First-principles data

Ga2In2PAs2Sb in Pmm2, No. 25, ε_[001] = -0.8%, uniaxial | PET-OMat-S (machine-learned potential) | E_strain 0.289 meV per atom | axial stress under uniaxial loading (tensile positive) -0.409 GPa
GaSc5N6 in Amm2, -0.5% biaxial strain in the (001) plane | PET-OMAD-S (machine-learned potential) | E_strain 0.534 meV per atom | mean in-plane stress σ∥ (positive = tensile) -1.310 GPa
Si6GeSn5 in P3m1, No. 156, (0001) in-plane biaxial strain of -3% | PET-OMat-S+D3(BJ) (machine-learned potential) | E_strain 19.20 meV per atom | mean in-plane stress σ∥ (positive = tensile) -4.161 GPa
low clinoenstatite MgSiO3, ε_[100] = +1.2%, uniaxial | GGA-PBEsol | E_strain 0.856 meV per atom | axial stress under uniaxial loading (tensile positive) 2.206 GPa
Au3In2 in P-3m1, +2% biaxial strain in the (0001) plane, other dimensions held | r²SCAN (remark: doubtful) | E_strain 10.08 meV per atom
BaCaTi2O6 (barium calcium titanium oxide) in P4/mmm, No. 123, ε_[110] = +0.5%, uniaxial | r²SCAN | E_strain 0.233 meV per atom | axial stress under uniaxial loading (tensile positive) 1.487 GPa
Nb2CN in R-3m, No. 166, (10-10) in-plane biaxial strain of +2% | PET-OMat-S (machine-learned potential) | E_strain 14.02 meV per atom | mean in-plane stress σ∥ (positive = tensile) 9.522 GPa
YSiGeNbS8 in I-4m2, No. 119, (001) in-plane biaxial strain of -2% | GGA-PBE | E_strain 7.141 meV per atom | mean in-plane stress σ∥ (positive = tensile) -2.689 GPa
Pb5SSe4 in I4/mmm, No. 139, -2.25% (110) biaxial strain, out-of-plane dimension fixed | GGA-PBE | E_strain 13.52 meV per atom | mean in-plane stress σ∥ (positive = tensile) -3.456 GPa
BaFe2HfO6 (barium iron hafnium oxide) in R3, No. 146, +2% (10-10) biaxial strain, out-of-plane dimension fixed | SevenNet-l3i5 (machine-learned potential) | E_strain 7.069 meV per atom | mean in-plane stress σ∥ (positive = tensile) 3.941 GPa
ZnMg3S2Se2 in I4/mmm, No. 139, uniaxial strain ∥ [100]: +2.25%, transverse dimensions constant | GGA-PBE | E_strain 3.360 meV per atom | axial stress under uniaxial loading (tensile positive) 2.497 GPa
MoWSTe3 in P3m1, No. 156, ε_[1-100] = +2%, uniaxial | rVV10 | E_strain 3.742 meV per atom | axial stress under uniaxial loading (tensile positive) 2.430 GPa
Si5Ge3 in P-43m, -2.25% uniaxial strain along [110] | GGA-PBEsol | E_strain 5.098 meV per atom | axial stress under uniaxial loading (tensile positive) -3.462 GPa
GaAlAsSb in R3m, -1% biaxial strain in the (0001) plane | PET-OMat-S (machine-learned potential) | E_strain 1.922 meV per atom | mean in-plane stress σ∥ (positive = tensile) -1.156 GPa
α-MnSO4, +1.5% (100) biaxial strain, out-of-plane dimension fixed | PET-OMat-S+D3(BJ) (machine-learned potential) | E_strain 2.058 meV per atom | mean in-plane stress σ∥ (positive = tensile) 1.769 GPa
intermetallic Cd5Sn in R32, No. 155, +2% (0001) biaxial strain, out-of-plane dimension fixed | PET-OMat-S (machine-learned potential) | E_strain 5.329 meV per atom | mean in-plane stress σ∥ (positive = tensile) 1.658 GPa
CoSc3BC3 in Cm, No. 8, uniaxial strain ∥ [100]: +1.5%, transverse dimensions constant | PET-OMat-S (machine-learned potential) | E_strain 2.385 meV per atom | axial stress under uniaxial loading (tensile positive) 4.337 GPa
Al2GaP2As in Cm, No. 8, (001) in-plane biaxial strain of +1% | GFN1-xTB (tight binding) | E_strain 2.061 meV per atom | mean in-plane stress σ∥ (positive = tensile) 1.464 GPa
Sc3AlN4 (scandium aluminum nitride) in C2/m, No. 12, shear strain of +2.25% between the [100] and [010] directions | MACE-MPA-0 (machine-learned potential) | E_strain 2.115 meV per atom | shear stress component 2.798 GPa
Cd6SeSTe4 in P3, No. 143, ε_[1-100] = +2.4%, uniaxial | Stillinger-Weber (force field) | E_strain 3.430 meV per atom | axial stress under uniaxial loading (tensile positive) 1.469 GPa
bct Sn in I4/mmm, +1.2% biaxial strain in the (110) plane | LAK (remark: doubtful) | E_strain 0.669 meV per atom
LuAlO3 in R3c, -0.8% biaxial strain in the (0001) plane | PET-MAD-S 1.6 (machine-learned potential) | E_strain 1.980 meV per atom | mean in-plane stress σ∥ (positive = tensile) -3.967 GPa
WTe2, sheet, +0.5% biaxial strain in its plane | GGA-PBE | E_strain 0.707 meV per atom | mean normal membrane stress (tension positive) 0.623 N/m
Mg6ZnO7 (magnesium zinc oxide) in R-3m, No. 166, (0001) in-plane biaxial strain of -1.2% | rigid-ion Morse (force field) | E_strain 3.078 meV per atom | mean in-plane stress σ∥ (positive = tensile) -4.434 GPa
Al3P2As in P3m1, No. 156, (0001) in-plane biaxial strain of -1.2% | GGA-PBEsol | E_strain 3.531 meV per atom | mean in-plane stress σ∥ (positive = tensile) -2.199 GPa
TiZrPbSrO6 in P4mm, No. 99, uniaxial strain ∥ [001]: +3%, transverse dimensions constant | GGA-PBEsol | E_strain 4.310 meV per atom | axial stress under uniaxial loading (tensile positive) 3.486 GPa
intermetallic MnFe2Co in R-3m, No. 166, uniaxial strain ∥ [11-20]: +2%, transverse dimensions constant | MACE-MPA-0 (machine-learned potential) | E_strain 3.416 meV per atom | axial stress under uniaxial loading (tensile positive) 4.697 GPa
AlGaNAs in P3m1, No. 156, ε_[1-100] = +1.5%, uniaxial | rev-vdW-DF2 (remark: doubtful) | E_strain 1.122 meV per atom
Sr2HfZrO6 (strontium hafnium zirconium oxide) in P4/mbm, No. 127, (001) in-plane biaxial strain of -2.4% | PET-OMAD-S (machine-learned potential) | E_strain 14.79 meV per atom | mean in-plane stress σ∥ (positive = tensile) -7.527 GPa
Sb2S3 in R-3m, No. 166, (0001) in-plane biaxial strain of -0.75% | r²SCAN+D4 | E_strain 1.025 meV per atom | mean in-plane stress σ∥ (positive = tensile) -0.883 GPa
Pb2SeTe in R-3m, No. 166, (0001) in-plane biaxial strain of -1% | PET-MAD-S 1.6 (machine-learned potential) | E_strain 1.033 meV per atom | mean in-plane stress σ∥ (positive = tensile) -0.514 GPa
BN, 2D sheet, biaxially strained in plane by +2% | rev-vdW-DF2 | E_strain 22.51 meV per atom | mean normal membrane stress (tension positive) 6.460 N/m